| compound | space group | functional | shear sound speed (polycrystalline) [km/s] | ΘD (elastic) [K] |
|---|---|---|---|---|
| TaMo2N3 | R32 | PET-MAD-S 1.6 (machine-learned potential) | 3.266 | 497.6 |
| triclinic GaLa₇O₁₂ | P1, no. 1 | r²SCAN | 2.523 | 333.4 |
| CsRbOsO2F4 | Cm | PBEsol | 1.388 | 177.1 |
| orthorhombic ordered SrLaNa₀.₅Li₀.₅SSe₂ | Amm2, no. 38 | PBEsol | 1.985 | 224.0 |
| monoclinic Au₂ClCs₂HRb₂ | P2/m, no. 10 | PBEsol | 1.092 | 107.7 |
| orthorhombic Ba₂Ge₄Pt₂SbSn | Amm2, no. 38 | PBEsol | 2.128 | 248.8 |
| triclinic CdLi₂S₂SeSiTe | P1, no. 1 | PET-MAD-S 1.6 (machine-learned potential) | 2.168 | 251.8 |
| tetragonal ordered InP₀.₂₅As₀.₇₅ | I-42m, no. 121 | r²SCAN | 2.384 | 261.2 |
| monoclinic ordered NaLiZnSe₀.₅S₁.₅ | Cm, no. 8 | PBEsol | 2.689 | 336.2 |
| monoclinic Cs₃In₂O₆Tl | C2/m, no. 12 | MACE-MPA-0+D3(BJ) (machine-learned potential) | 2.252 | 287.4 |
| orthorhombic C₂CoY | Amm2, no. 38 | r²SCAN | 4.146 | 600.1 |
| monoclinic ordered Ga₀.₅Al₀.₅P | P2/m, no. 10 | PBEsol | 3.825 | 461.1 |
| orthorhombic ordered In₀.₅Ga₀.₅P₀.₅As₀.₅ | Pmm2, no. 25 | PBEsol | 2.693 | 309.5 |
| monoclinic Br₂HgI₂Zr₂ | C2/m, no. 12 | PBEsol | 1.213 | 127.2 |
| orthorhombic BeSSe₂Zn₂ | Imm2, no. 44 | PBEsol | 2.773 | 342.5 |
| ZnLuGaSe2STe | P1 | HSE06 | 1.433 | 157.7 |